{"compound": "interstitial H near the interface of SiO2 on the polar faces of Al0.25Ga0.75N", "system": "1.5 Å into the amorphous SiO2 from interface 1, the metal face, (0001), of Al0.25Ga0.75N against SiO2, bonded to 1 O at charge +1, bonded to 1 Ga at charge -1", "method": "HISS", "remark": "one site in one model; the same calculation in HSE06 missed its lab check", "(+1/-1) charge transition level above the VBM of Al0.25Ga0.75N [eV]": 2.97}